| Formula | Symmetry | Case | Theory | Remark | Result |
|---|---|---|---|---|---|
| Mn3Al2Ge | Cmmm, orthorhombic | - | PBEsol | without LO-TO splitting | top optical phonon 368 cm⁻¹ |
| Cs2InSb | P21/m, monoclinic | -1% [010] uniaxial strain | r2SCAN | - | calculated band gap 0.53 eV |
| MoPt2 | Immm | - | PBEsol | - | density of states within about 0.2 eV of the Fermi level 0.595 states/eV per atom; mean Fermi velocity 5.480 10⁵ m/s |
| Co2NiCu | P21/m, monoclinic | +1.5% [100] uniaxial strain | EAM (force field) | - | energy relative to the unstrained cell 1.420 meV/atom; uniaxial stress, positive in tension 2.674 GPa |
| TaP | I41md, tetragonal | biaxial ε∥ = -1.5%, (100) plane | PBEsol | - | reflectance at 589 nm 51.25 %; refractive index at 589 nm 4.392; refractive index at 193 nm 2.567; extinction coefficient at 193 nm 2.844 |
| V5Al4 | I4/mmm | -1% biaxial strain in the (110) plane | PBEsol | - | volume 13.8 Å³ per atom |
| CePt | Pm-3m, cubic | - | AM05 | doubtful: the run may have ended in a false, metastable or unconverged electronic or spin state | density of states within about 0.2 eV of the Fermi level 3.488 states/eV per atom; mean Fermi velocity 1.717 10⁵ m/s; largest spin moment on one atom 0.000 μB |
| Zr3TaNb8 | R3m, rhombohedral | biaxial ε∥ = +0.5%, (10-10) plane | r2SCAN | - | lattice constant a 5.483 Å; lattice constant c 27.18 Å; density 8.382 g/cm³; mean distance to the nearest neighbour 2.886 Å; shortest distance from Zr to its first shell of neighbours 3.170 Å; longest distance from Zr to its first shell of neighbours 3.438 Å |
| ZrNbSe4 | P2/m | +3% uniaxial strain along [001] | GFN1-xTB (tight binding) | doubtful: it relaxed to a cell whose proportions differ from the given one's by over 8% | volume 21.0 Å³ per atom |
| SrCa2MoN4 | Pmn21, orthorhombic | - | PBEsol | - | energy of formation -1.05 eV per atom |
| HfSi3S8 | C2/m, monoclinic | - | SevenNet-l3i5 (machine-learned potential) | - | volume 19.1 Å³ per atom |
| La4Ag2PbGa | R-3m | - | PBEsol | - | calculated band gap 0.00 eV |